Calculated properties

compound	system	method	remark	result
clean ($\bar{1}$11)-oriented monoclinic ZrO$_2$ surface	surface O atom (bonded to 2 Zr, and to Si of the adsorbate; 0.2 Å above the adsorbate-free surface's top heavy atom) beside reacted SiH2I2 (split into H2ISi (on O and Zr) and I (on Zr)), adsorbate coverage of 0.75 per nm²	HSE06 ΔSCF on r²SCAN+rVV10 geometries	its lab check passed, but had no case like this; other products may be lower	O 1s binding energy (referenced to the vacuum level of the adsorbate-free surface, calibrated to one measured line) 536.37 eV; ΔBE(O 1s) vs. the substrate peak 1.19 eV
F-atom loss on electron ionization of gaseous TiF$_3$ (products: TiF$_2$⁺ + F + 2 e⁻)	-	B2GP-PLYP-D3(BJ)//ωB97X-D3(BJ)	not checked against measurements	thermodynamic energy threshold E$_{thr}$ at 0 K 14.20 eV